Computed values

With HISS, we obtain for a regular Si-O bond near the interface of SiO2 on the polar faces of 4H-SiC (model 3) (0.2 Å into the amorphous SiO2 from interface 1, the Si face, (0001), of 4H-SiC against SiO2, total charge 0, reaction: Si-O + NH3 → Si-NH2 + H-O) (remark: one path at one site in one model; the bonds that change differ from those named; not checked against measurements) an initial-state energy relative to the isolated neutral site and gas-phase NH3 of -0.38 eV, a transition-state energy relative to the isolated neutral site and gas-phase NH3 of 1.84 eV and a final-state energy relative to the isolated neutral site and gas-phase NH3 of 0.66 eV.